β-Si3N4, Zn on the Si site, charge 0, spin 1, about Cs symmetry, nucleus: Si with 4 N at 1.66 to 1.76 Å, 3.52 Å from the atom with the most spin, mean of 2 alike by r²SCAN on HSE06 geometries → net spin on the atom (in its Voronoi cell) 0.001 electrons
SiC (P63mc), Sn on Si's site at the Si core of the basal 90° Shockley partial, 4H polytype, Burgers vector 1/3⟨1-100⟩, line along ⟨11-20⟩, glide plane (0001), core structure: glide set, with the double-period reconstruction, one defect per 12.3 Å of line by HSE06 on r²SCAN geometries (remark: not checked against measurements) → most stable charge state (at the core, Fermi level at mid-gap) 0.00 e, most stable charge state (in the bulk, Fermi level at mid-gap) 0.00 e
Hf0.5Zr0.5O2:Ti (Pca2₁, Ti on 9.38% of cation sites), cell relaxed to zero stress, single Zr15Hf14Ti3O64 SQS, all units switched together through Pbcm, oxygen penetrating the cation planes by DFT (LDA) (remark: not checked against measurements) → switching barrier 127.0 meV per formula unit, energy of the reversed state relative to the start, with the dopants left in place 0.8 meV per formula unit, spontaneous polarization (half the charge switched along c) 68.1 μC/cm²
amorphous SiO2 with 4.1 OH per nm², reaction WF6 → WF5* + F* at a full inhibitor layer of bis(dimethylamino)dimethylsilane (bound by SiMe2(NMe2)2 + H* → SiC4H12N* + C2H7N; 2.1 per nm²), less one molecule per cell,, 1.45 nm² cell, gas at 10 Pa by transition-state theory on HSE06-D3(BJ)//r²SCAN+rVV10 (remark: not checked against measurements; a product has no bond to the surface, and might desorb; one patch of a glass that a learned potential made; the reference layer relaxed to a lower form; the slab has a lower form; with estimated vibrations) → log10 of the net rate per site in s⁻¹, ignoring competing reactions (250 °C) -14.7, log10 of the net rate per site in s⁻¹, ignoring competing reactions (400 °C) -11.7, log10 of the net rate per site in s⁻¹, ignoring competing reactions (550 °C) -9.7
bare Si(100) in the p(2×2) buckled-dimer reconstruction, Ta atom (bonded to 5 Cl, and to Si of the surface) of intact adsorbed TaCl5, surface coverage 0.85 nm⁻² by r²SCAN on r²SCAN+rVV10 geometries (remark: partly dissociated, with a bond stretched by over 18%; at best metastable, as a reacted form is lower; less sure, as electrons probably drifted into a level that the hole pulls down) → Bader charge of Ta (with the core hole, counting its charge) 1.66 e, adsorbate's gain of Bader electrons with the core hole (which overstates the charge transfer) 0.94
CH3N(CH)CCH2* → CH3N(CH)CCH* + H* on Al/Co-terminated CoAl(110) by harmonic transition-state theory on RPBE//rev-vdW-DF2 → log10 of the forward rate constant in s⁻¹ (200 °C) 9.9, log10 of the forward rate constant in s⁻¹ (300 °C) 10.5, log10 of the forward rate constant in s⁻¹ (400 °C) 10.9, log10 of the backward rate constant in s⁻¹ (300 °C, per site at unit coverages) 4.2
Hf0.5Zr0.5O2 (polar orthorhombic, Pca2_1) co-doped with Y on 6.25% and Ce on 3.12% of cation sites, with charge-compensating vacancies on 1.56% of the O sublattice, cell relaxed to zero stress, single Zr15Hf14Y2CeO63 SQS, all units switched together through Pbcm, oxygen penetrating the cation planes by DFT (PBEsol) (remark: the same calculation in r2SCAN+rVV10 missed its lab check; real films switch at far lower fields) → intrinsic coercive field from the path's steepest slope (forward) 16.2 MV/cm, intrinsic coercive field from the path's steepest slope (backward) 19.5 MV/cm
amorphous phase of In-Ga-Zn-O with 1:2:1 cation stoichiometry, O atom (bonded to 3 In and 1 Ga; 2.76 Å from the defect) at interstitial H (charge +1; as a hydroxyl; nearest metals Ga at 2.4 Å, Zn at 2.7 Å, In at 2.7 Å, Ga at 2.8 Å and In at 3.0 Å) by DFT (r2SCAN) (remark: such values missed their lab check; a learned potential made the glass; the sign means little, as η is near 1) → quadrupole coupling C_Q of ¹⁷O -3.18 MHz, field-gradient asymmetry η 0.90